Computed values

## trigonal CsTiO6I [P312, trigonal], (11-20) slab, 5.2 Å thick film
r²SCAN results
ionisation energy: 7.1 eV